Calculated properties

1. ordered In0.25Ga0.75N [Pm], Si_Ga (site 3 of 3), 16.7% Si: DFT (PBEsol) unit-cell parameter a 5.353 angstrom, cell length b 3.233 angstrom, length of lattice vector c 5.640 angstrom, avg. dopant–NN distance (4 neighbors) 1.797 angstrom, change in cell volume per atom -1.014 %
2. ordered CuSe0.5Te0.5 [Pmm2]: PBE+D3(BJ) volume 19.4 Å³ per atom
3. SnPbSe2, two-dimensional (2D) nanosheet: DFT (PBE) electron affinity χ 3.14 eV
4. SnCoO2 [R-3m], In_Sn, 1 in 7: DFT (PBEsol) substitution energy -0.29 eV
5. ordered Ga0.5Al0.5Sb (11-20) surface [R3m], 8.8 Å film: PET-OMAD-S (machine-learned potential) surface energy 0.56 J m⁻²
6. CoPd [P-6m2]: DFT (PBEsol) density of states N(E) averaged over approximately EF ± 0.2 eV 1.000 states/eV per atom, average band velocity magnitude at EF 3.430 10⁵ m/s, spin polarisation near the Fermi level -73.10 %, largest local magnetic moment (spin contribution) 1.959 μ_B [lab value: CoPd (phase not stated): ordered moment = 2 μB (for Co, neutron diffraction)]
7. zinc telluride, thin (10-10)-oriented layer, about 11 Å thick: HSE06@PBE electron affinity χ 3.06 eV
8. tetradymite-type Sb2SeTe2, two-dimensional (2D) nanosheet, 3 layers: DFT (r2SCAN) IP 4.66 eV
9. HfPtSe3Te [Pm], two-dimensional (2D) nanosheet, 2 layers: DFT (PBEsol) (remark: doubtful) density of states N(E) averaged over approximately EF ± 0.2 eV 0.152 states/eV per atom
10. Lu2Pd2Pb (100) surface [P4/mbm], 11.5 Å film: PET-OMat-S (machine-learned potential) surface energy 0.96 J m⁻²
11. Mo2WTe6, two-dimensional (2D) nanosheet: DFT (LDA) IP 5.09 eV
12. CaZn4Cu [Cmmm]: DFT (LDA) heat of formation -0.23 eV/atom
13. chalcopyrite magnesium germanium diphosphide: SevenNet-0 (machine-learned potential) heat of formation -0.33 eV/atom
14. WSTe [R3m], two-dimensional (2D) nanosheet, 1 layer: PBE+D3(BJ) (remark: doubtful) IP 4.36 eV
15. Hg3SeTe2 (11-20) surface [P3m1], 4.5 Å film: DFT (LDA) IP 5.32 eV
16. ZrTiNbN3 [Imm2]: PET-OMAD-S (machine-learned potential) lowest Γ-point phonon frequency excluding acoustic modes (imaginary reported as negative) 131.9 cm-1